revPBE gives the (010) surface plane of orthorhombic Ga3P2As (space group Imm2) (thickness t = 11.8 Å) (remark: doubtful: it includes the strain energy of another functional's geometry) a surface energy of 0.7 J/m². PBE predicts that the (010) surface plane of orthorhombic scandium(III) selenide (Sc2Se3) (space group Pnma) (thickness t = 5.7 Å) has a surface energy of 0.5 J/m². PET-OMat-S (machine-learned potential) gives the (010) surface plane of orthorhombic PdCuSn2 (space group Pnnm) (thickness t = 14.1 Å) a surface energy of 0.7 J/m². PET-OMAD-S (machine-learned potential) gives the (100) surface plane of orthorhombic WRuO4 (space group Cmmm) (thickness t = 13.5 Å) a surface energy of 1.4 J/m².